Computed values

When trigonal TiMoReS₆ (space group P3m1, No. 156) is calculated with r²SCAN+rVV10, the electronic DOS in a window of about ±0.2 eV centered on the Fermi energy is 0.358 states/eV per atom and the maximum spin magnetic moment on a single atom is 0.384 μB. We ran DFT-PBEsol on tetragonal La₂Ni₂SnSiAs₂ (space group P4mm, No. 99) (-1% equibiaxial strain in (001)) and found that its electronic DOS in a window of about ±0.2 eV centered on the Fermi energy is 0.595 states/eV per atom, its strain energy per atom is 2.130 meV atom⁻¹ and its mean in-plane stress σ_∥ (positive = tensile) is -1.643 GPa. When tetragonal LaCdIn₂Al₄ (space group P4/mmm, No. 123) is calculated with DFT-HSE06, the electronic DOS in a window of about ±0.2 eV centered on the Fermi energy is 0.297 states/eV per atom. We ran MS2 on orthorhombic MoN (molybdenum mononitride) (space group Pnma, No. 62) and found that its electronic DOS in a window of about ±0.2 eV centered on the Fermi energy is 0.396 states/eV per atom and its energy difference ΔE with respect to the P63/mmc phase is -15.28 meV atom⁻¹. When LaFeO3 (Pnma) is measured, the ordered moment is 4.6 μB (for Fe). We ran DFT-PBEsol on tetragonal LaFeO₃ (lanthanum iron oxide) (space group P4/mbm, No. 127) and found that its electronic DOS in a window of about ±0.2 eV centered on the Fermi energy is 0.531 states/eV per atom, its spin polarization P close to the Fermi level is -64.66 % and its maximum spin magnetic moment on a single atom is 2.454 μB. We ran DFT-r2SCAN on hexagonal TaTiSi (space group P6̄2m, No. 189) (in the unit cell of TaMoSi) and found that its electronic DOS in a window of about ±0.2 eV centered on the Fermi energy is 0.756 states/eV per atom. When tetragonal VZnGa₂ (space group I4̄m2, No. 119) is calculated with DFT-PBEsol, the electronic DOS in a window of about ±0.2 eV centered on the Fermi energy is 0.497 states/eV per atom and the Fermi-surface average of v_F is 3.639 10⁵ m/s. When orthorhombic W₄Ru₃Al (space group Pmmm, No. 47) is calculated with DFT-PBEsol, the electronic DOS in a window of about ±0.2 eV centered on the Fermi energy is 1.080 states/eV per atom. When ZrTiVN3 (space group P3m1) (-1.5% biaxial strain in the (11-20) plane) is calculated with SCAN+rVV10, the electronic DOS in a window of about ±0.2 eV centered on the Fermi energy is 0.498 states/eV per atom. We ran OFR2 on tetragonal NbNi₂Al (space group P4/mmm, No. 123) and found that its electronic DOS in a window of about ±0.2 eV centered on the Fermi energy is 0.681 states/eV per atom. We ran DFT-PBEsol on tetragonal CaVNO₂ (space group I4/mcm, No. 140) and found that its electronic DOS in a window of about ±0.2 eV centered on the Fermi energy is 0.156 states/eV per atom. We ran r²SCAN+rVV10 on tetragonal WAsBi (space group I4/mmm, No. 139) and found that its electronic DOS in a window of about ±0.2 eV centered on the Fermi energy is 0.667 states/eV per atom. When NbIr2Co (space group P4/mmm) is calculated with optB86b-vdW+SOC, the electronic DOS in a window of about ±0.2 eV centered on the Fermi energy is 0.524 states/eV per atom. When monoclinic Ni₃Cu₇ (space group Cm, No. 8) is calculated with DFT (LDA), the electronic DOS in a window of about ±0.2 eV centered on the Fermi energy is 0.622 states/eV per atom. We ran WC on CsCl-type PdIn and found that its electronic DOS in a window of about ±0.2 eV centered on the Fermi energy is 0.367 states/eV per atom and its Fermi-surface average of v_F is 9.581 10⁵ m/s. We ran MVS on AgPd5Cd2 (space group I4/mmm) and found that its electronic DOS in a window of about ±0.2 eV centered on the Fermi energy is 0.527 states/eV per atom.